Simulation summary

TiMoPt4Ag2 intermetallic (space group #115) was studied in SevenNet-0 (machine-learned potential), where its stiffness matrix element C44 equals 66.44 GPa, its Poisson's ratio (Voigt–Reuss–Hill average) equals 0.375, its longitudinal wave speed c_L in a polycrystal equals 4.442 km s⁻¹, its polycrystalline transverse sound velocity equals 1.984 km s⁻¹ and its θ_D^el equals 264.7 K.

the lanthanum ruthenium lead silicide La2Ru2PbSi (space group #99) was studied in PET-OMat-S (machine-learned potential), where its stiffness matrix element C44 equals 8.52 GPa and its Poisson's ratio (Voigt–Reuss–Hill average) equals 0.307.

Within PET-MAD-S 1.6 (machine-learned potential), Sr5PbTe6 (space group P-31m) is found to have a stiffness matrix element C44 of 26.72 GPa, a Poisson's ratio (Voigt–Reuss–Hill average) of 0.256, a longitudinal wave speed c_L in a polycrystal of 3.509 km s⁻¹, a polycrystalline transverse sound velocity of 2.009 km s⁻¹ and a θ_D^el of 198.7 K.

the yttrium silver oxide YAgO2 (space group #194) was studied in PET-MAD-S 1.6 (machine-learned potential), where its stiffness matrix element C44 equals 13.23 GPa and its Poisson's ratio (Voigt–Reuss–Hill average) equals 0.358.